Calculated properties

DFT (r2SCAN) predicts that a (110)-oriented Sc2IrO6 surface (space group P4_2/mnm, no. 136) has a work function of 6.49 eV.
DFT (r2SCAN) gives MgAl7 (space group Fm-3m, no. 225) a formation energy of 0.01 eV per atom.
Boltzmann equation in r²SCAN+rVV10, with Pd's mass set to 72.6 gives Ca2Pd3O8 (space group C2/m, no. 12) (temperature: 300, mass of: Pd, mass: 72.6) a share of the lattice thermal conductivity that is tunnelling between modes at 300 K by the Boltzmann equation in r2SCAN, with one element's mass changed of 1.34 %, a share of the heat-carrying phonons' scattering that is by four-phonon collisions at 300 K by the Boltzmann equation in r2SCAN, with one element's mass changed of 3.4 %, a free path beyond which half of the heat is carried at 300 K by the Boltzmann equation in r2SCAN, with one element's mass changed of 67.5 nm, a lattice thermal conductivity along a at 300 K by the Boltzmann equation in r2SCAN, with one element's mass changed of 12.86 W/(m K), a lattice thermal conductivity along b at 300 K by the Boltzmann equation in r2SCAN, with one element's mass changed of 21.17 W/(m K) and a lattice thermal conductivity along c at 300 K by the Boltzmann equation in r2SCAN, with one element's mass changed of 20.95 W/(m K).
r²SCAN+rVV10 gives LiPrIn2 (space group Fm-3m, no. 225) a formation energy of -0.49 eV per atom.